rev-vdW-DF2//r2SCAN+rVV10 gives TaCl5 adsorbed on amorphous SiO2 with 4.1 OH per nm² (coverage 0.69 per nm², intact) (remark: the same calculation in r2SCAN+rVV10 missed its lab check; one small patch, and a learned potential made the glass; the surface is metastable, as it has a lower form) an adsorption energy (negative if bound) of -1.01 eV.